Calculated properties

Ca6In2O (space group Fm-3m) by r²SCAN+D3(BJ)-ATM -> formation enthalpy -1.02 eV/atom
rhombohedral BiCuO2 (space group R-3m) by GAM -> orientationally averaged effective hole mass (harmonic average) 1.599 m_0, Hill shear modulus 23.35 GPa, aggregate Young's modulus Y (VRH) 64.38 GPa, second-order elastic constant C11 122.9 GPa, second-order elastic constant C12 53.27 GPa
monoclinic CdMnSe2 (space group Cm) by DFT (PBEsol) -> mean atomic volume 25.8 Å³ per atom
monoclinic V2GaO6 (space group C2/m) by optB88-vdW -> net magnetic moment μ 0.11 μ_B/atom
monoclinic ZnN6 (space group C2) by DFT (LDA) -> orientationally averaged effective hole mass (harmonic average) 1.708 m_0
L12 TiIr3, P = 6 GPa by MS-B86bl -> near-Fermi-level density of states (DOS, window half-width ≈ 0.2 eV) 0.641 states/eV per atom, mean Fermi velocity ⟨v_F⟩ 4.962 10⁵ m/s
orthorhombic Mn2Zn5Ga (space group Pbam) by DFT (r2SCAN) -> formation enthalpy -0.12 eV/atom
hexagonal Hf3Zr3PdSb2 (space group P-62m) by DFT (LDA) (remark: doubtful: it includes the strain energy of another functional's geometry) -> formation enthalpy -0.63 eV/atom